First-principles data

crystal, theory, remark, "adatom adsorption energy E_ads (gas-phase atom as zero, negative if bound) [eV]"
Ge monomer on bare TiN(100), rev-vdW-DF2, not checked against measurements, -3.419